Simulation summary

ωB97X-D3(BJ) gives the protonolysis reaction InH(CH3)2(g) + H2(g) → InH2(CH3)(g) + CH4(g) a length of the new indium–hydrogen bond in the first reaction product of 1.73 angstrom, a Mayer bond order of the new In-H bond in the first product of 0.94, a Hirshfeld partial charge on the In atom of the first product of 0.50 e, a length of the newly formed H–C bond in the second product of 1.10 angstrom and a H-C Mayer BO (bond formed, product 2) of 1.00.